α-cristobalite SiO2(101) surface with 4.9 single silanol groups per nm², surface O atom (bonded to Si, and to Mo of the adsorbate; 0.3 Å below the adsorbate-free surface's top heavy atom) beside the adsorbed product of the step O-Mo(NMe2)3* → O-MoH(NMe2)2* + MeN=CH2 (earlier: Mo(NMe2)4 binds at O-H and loses NMe2 as HNMe2), adsorbate coverage of 0.61 per nm² | r2SCAN+rVV10 (remark: not fully relaxed in its magnetic state; the product may have lower forms) | O–Si bond length 1.61 Å | length of the O-Mo bond to the adsorbed species 1.90 Å